A sheet of Ga2SeS (space group P2/m) (1 layer) was studied in r2SCAN+D4, where its cleaving energy equals 0.24 J/m^2.

Ni5GaSe8 (space group I-4m2) was studied in vdW-DF-cx, where its mean density of states in a window of roughly ±0.4 eV centred on EF equals 0.635 states/eV per atom.

The (100) surface of Au3Ag5 (space group I-4m2) (10.2 Å film) was studied in DFT-r2SCAN, where its mean density of states in a window of roughly ±0.2 eV centred on EF equals 0.252 states/eV per atom.

A Ga-for-B substitution (Ga_B) in Ti2TaB6 (space group P6/mmm) (sublattice concentration 1/18) was studied in PET-OMAD-S (machine-learned potential), where its substitution energy equals 3.69 eV.